Computed values

| compound | symmetry | method | remark | result |
|---|---|---|---|---|
| ScTiAs | P4/nmm | r2SCAN meta-GGA | - | average spin moment per Ti atom including induced moments 0.89 μB |
| Sc5FeCu4 | P4/mmm | r2SCAN meta-GGA | - | average spin moment per Fe atom including induced moments 1.31 μB |
| Nb6Cr5Mn | Immm | r2SCAN meta-GGA | - | average spin moment per Mn atom including induced moments 0.65 μB |
| Cu2Fe2Ge4O13 | P21/m | r2SCAN meta-GGA | - | average spin moment per Cu atom including induced moments 0.94 μB; average spin moment per Fe atom including induced moments 4.93 μB |
| WCr4Ir | F-43m | r2SCAN meta-GGA | - | average spin moment per Cr atom including induced moments 0.42 μB |
| Zr2CoCuZn | P21/m | r2SCAN meta-GGA | The state that began with all its spins parallel has lost its moments, and lies 17 meV per spin above this order in r2SCAN, which is far less than parallel spins do in the model. So its spins don't follow the model, and none of these values can be relied on | average spin moment per Co atom including induced moments 0.59 μB |
| Ag3PdBr8 | R-3m | r2SCAN meta-GGA | - | average spin moment per Pd atom including induced moments 0.26 μB |
| Hf3Fe2Pd | P4/mmm | r2SCAN meta-GGA | - | average spin moment per Fe atom including induced moments 0.79 μB |
| Zr4Fe2In5 | P2/m | r2SCAN meta-GGA | - | average spin moment per Fe atom including induced moments 0.90 μB |
| K2CaVCl6 | Fm-3m | r2SCAN+U+rVV10 | - | average spin moment per V atom including induced moments 3 μB |
| Ta6VMn5 | Cmmm | r2SCAN meta-GGA | - | average spin moment per V atom including induced moments 1.31 μB |
| Hf3MnAl3Si2 | P-62m | r2SCAN meta-GGA | With all its spins parallel, the crystal lies 39 meV per spin above this order in r2SCAN, which is far less than in the model. So its spins don't follow the model, and none of these values can be relied on | average spin moment per Mn atom including induced moments 1.06 μB |